DFT results

According to r2SCAN, ZrSi6 (Cmcm) has a mass per unit volume of 3.22 g cm⁻³, a signed distance to the hull of all other phases (positive above) of 36 meV per atom, a cohesive energy of 5.06 eV per atom and a density of states at the Fermi energy of 0.09 per eV per atom.
According to r2SCAN, U<sub>3</sub>N<sub>5</sub> (P2<sub>1</sub>/c, monoclinic) has a formation energy from the elements of -1.65 eV per atom.
At the r²SCAN+rVV10 level, In<sub>2</sub>PtNa (Fm-3m, cubic) shows a cell volume per atom of 18.8 Å³ per atom.
At the HSE06 level, NbV7Te8 (C2/m) shows a calculated bandgap energy of 0.86 eV.